DFT results

According to r²SCAN, TlMnNpS4 (P21/m) has an average net Bader charge per Tl atom of 0.70 e, an average net Bader charge per Mn atom of 1.18 e, an average net Bader charge per Np atom of 1.97 e and an average net Bader charge per S atom of -0.96 e.
According to r²SCAN+rVV10, SnP2Se6 (R3, #146) has an average net Bader charge per Sn atom of 1.33 e, an average net Bader charge per P atom of 0.41 e and an average net Bader charge per Se atom of -0.36 e.
At the r²SCAN level, Fe3Zn10 (Fmm2, #42) shows an average net Bader charge per Fe atom of 0.02 e and an average net Bader charge per Zn atom of -0.01 e.
At the r²SCAN level, La3NiGa3 (C2/m, #12) shows an average net Bader charge per La atom of 1.27 e, an average net Bader charge per Ni atom of -0.87 e and an average net Bader charge per Ga atom of -0.97 e.
At the r²SCAN+U level, CuMgPdF6 (P4_2nm, #102) shows an average net Bader charge per Cu atom of 1.47 e, an average net Bader charge per Mg atom of 1.80 e, an average net Bader charge per Pd atom of 1.34 e and an average net Bader charge per F atom of -0.77 e.
At the r²SCAN+rVV10 level, Rb2NaAlAs2 (Ibam, #72) shows an average net Bader charge per Rb atom of 0.72 e, an average net Bader charge per Na atom of 0.79 e, an average net Bader charge per Al atom of 1.93 e and an average net Bader charge per As atom of -2.09 e.
At the r²SCAN level, Rb3Na2GaF9 (P-3m1, #164) shows an average net Bader charge per Rb atom of 0.91 e, an average net Bader charge per Na atom of 0.90 e, an average net Bader charge per Ga atom of 2.19 e and an average net Bader charge per F atom of -0.75 e.
According to r²SCAN, HfNbGeC (P-3m1, #164) has an average net Bader charge per Hf atom of 1.71 e, an average net Bader charge per Nb atom of 1.38 e, an average net Bader charge per Ge atom of -1.04 e and an average net Bader charge per C atom of -2.05 e.
According to r²SCAN, AlP2O6F (C2/c) has an average net Bader charge per Al atom of 2.65 e, an average net Bader charge per P atom of 3.92 e, an average net Bader charge per O atom of -1.60 e and an average net Bader charge per F atom of -0.90 e.
At the r²SCAN level, La2C2Te (C2/c, #15) shows an average net Bader charge per La atom of 1.70 e, an average net Bader charge per C atom of -1.04 e and an average net Bader charge per Te atom of -1.31 e.
At the r²SCAN+rVV10 level, NH4W(N2H5)S4 (Pnma, #62) shows an average net Bader charge per W atom of 1.81 e, an average net Bader charge per N atom of -0.90 e, an average net Bader charge per H atom of 0.47 e and an average net Bader charge per S atom of -0.84 e.
According to r²SCAN, FeON (I4/mmm, #139) has an average net Bader charge per Fe atom of 1.61 e, an average net Bader charge per O atom of -1.30 e and an average net Bader charge per N atom of -0.31 e.
According to r²SCAN+rVV10, Rb2ZrBi2 (Ibam, #72) has an average net Bader charge per Rb atom of 0.75 e, an average net Bader charge per Zr atom of 1.43 e and an average net Bader charge per Bi atom of -1.47 e.
According to r²SCAN, K2ZnSnF6 (R-3, #148) has an average net Bader charge per K atom of 0.90 e, an average net Bader charge per Zn atom of 1.50 e, an average net Bader charge per Sn atom of 1.65 e and an average net Bader charge per F atom of -0.82 e.
At the r²SCAN level, MnNi2Pt8 (C2/m, #12) shows an average net Bader charge per Mn atom of 1.11 e, an average net Bader charge per Ni atom of 0.50 e and an average net Bader charge per Pt atom of -0.27 e.
According to r²SCAN, Ce4CO3 (R-3m) has an average net Bader charge per Ce atom of 1.57 e, an average net Bader charge per C atom of -1.92 e and an average net Bader charge per O atom of -1.45 e.
According to r²SCAN, Mg8Sn4Bi (Pm-3m) has an average net Bader charge per Mg atom of 1.47 e, an average net Bader charge per Sn atom of -2.61 e and an average net Bader charge per Bi atom of -1.36 e.
At the r²SCAN+rVV10 level, C4H2CsN3O4 (P2_1/c, #14) shows an average net Bader charge per Cs atom of 0.91 e, an average net Bader charge per C atom of 1.12 e, an average net Bader charge per O atom of -1.26 e, an average net Bader charge per N atom of -0.53 e and an average net Bader charge per H atom of 0.61 e.
According to r²SCAN, Sr2CaF7 (C2/m, #12) has an average net Bader charge per Sr atom of 1.73 e, an average net Bader charge per Ca atom of 1.71 e and an average net Bader charge per F atom of -0.74 e.
According to r²SCAN, Cu8GaAl2 (C2/m) has an average net Bader charge per Cu atom of -0.41 e, an average net Bader charge per Ga atom of 0.24 e and an average net Bader charge per Al atom of 1.52 e.
According to r²SCAN+rVV10, Rb3U2NpTe6 (C2/m) has an average net Bader charge per Rb atom of 0.78 e, an average net Bader charge per U atom of 1.72 e, an average net Bader charge per Np atom of 1.68 e and an average net Bader charge per Te atom of -1.24 e.
According to r²SCAN+rVV10, RbReO2F4 (P-42_1m, #113) has an average net Bader charge per Rb atom of 0.94 e, an average net Bader charge per Re atom of 3.24 e, an average net Bader charge per O atom of -0.72 e and an average net Bader charge per F atom of -0.68 e.
According to r²SCAN+rVV10, C26H14F4I2N6 (P-1, #2) has an average net Bader charge per C atom of 0.17 e, an average net Bader charge per H atom of 0.09 e, an average net Bader charge per N atom of -0.58 e, an average net Bader charge per I atom of 0.29 e and an average net Bader charge per F atom of -0.69 e.
At the r²SCAN level, CaLaAuSi3 (Fmmm, #69) shows an average net Bader charge per Ca atom of 1.41 e, an average net Bader charge per La atom of 1.54 e, an average net Bader charge per Au atom of -1.52 e and an average net Bader charge per Si atom of -0.48 e.